Calculated properties

TaMoTcTe6 in P1 was studied in DFT (r2SCAN), where its ε∞ (r2SCAN) equals 16.50.

Within DFT (r2SCAN), Na5VO4(SO4) in P2_1, #4 is found to have an ε∞ (r2SCAN) of 2.27.

KAuF4 in I4/mcm was studied in DFT (r2SCAN), where its ε∞ (r2SCAN) equals 2.28.

KCuPdSe5 in P21/m was studied in DFT (r2SCAN), where its ε∞ (r2SCAN) equals 8.74.